Simulation summary

dry ice (CO2) / TM (remark: doubtful: it includes the strain energy of another functional's geometry) / energy relative to the P42/mnm phase: -10.05 meV per atom
CSe2 in P42/mnm, started as P41212 / PET-OMat-S+D3(BJ) (machine-learned potential) / energy relative to the P42/mnm phase: -5.27 meV per atom
wurtzite HgTe / PET-OMat-S+D3(BJ) (machine-learned potential) / energy relative to the P42/mnm phase: -48.62 meV per atom
alpha-BeO / TPSS (remark: doubtful: it includes the strain energy of another functional's geometry) / energy relative to the P42/mnm phase: -19.61 meV per atom